Simulation summary

We ran r2SCAN on interstitial H in amorphous Sn-Zn oxide (Sn:Zn = 1:1) (charge 0, with H bonded to Zn at 1.77 Å, and 2.24 Å from the nearest O) (remark: a learned potential made the glass) and found that its H Bader charge is -0.11 e.
We ran r2SCAN on an O vacancy filled by one H in amorphous In-Ga-Sn oxide, In:Ga:Sn atomic ratio 1:1:1 (total charge 0, r(H–In) = 1.86 Å, r(H–Sn) = 1.94 Å, r(H···O) = 2.50 Å to the nearest O) (remark: a learned potential made the glass) and found that its H Bader charge is -0.45 e.